We ran r2SCAN+rVV10 on Rb2LaPuSe4 (space group P2/m) and found that its b-axis electron effective mass is 6.9 mₑ and its me* at 3° from a is 9.4 mₑ. When hexagonal TiCuSn (space group P63/mmc, No. 194) is calculated with r²SCAN, the absorption cross section per unit volume of a small sphere in water from 400 to 700 nm is 12 μm²/μm³ and the absorption cross section per unit volume of a small sphere in water from 700 to 1350 nm is 6.0 μm²/μm³.